DFT results

With r²SCAN+rVV10, we obtain for SbAsTe2Se (Pnma) a volume of 30.0 Å³/atom.
With r²SCAN+rVV10, we obtain for Nb2Te3 (P63/mmc, no. 194) a volume of 24.9 Å³/atom.